Calculated properties

According to PBEsol, As1 Ga5 In1 P5 (P1) has an atomic volume of 21.5 Å3/atom.

At the PBE level, a (100)-oriented C54-TiSi2 surface (3.6 Å thick) shows a N(E) within ~0.2 eV of EF of 0.616 states/eV per atom.

According to PBEsol, iron replacing nickel (Fe_Ni) (6-fold site) in La1 Ni1 Zn1 (P31m) (1 in every 9 substituted) has a lattice constant a of 7.130 Å, a cell parameter along the c axis of 3.892 Å, a mean distance between the dopant and its 6 nearest neighbours of 2.537 Å and a volumetric strain based on volume per atom of 0.264 %.

At the r2SCAN level, Al3 As4 In1 (P-43m) shows a highest Γ-point phonon frequency of the simulation cell of 367.9 1/cm.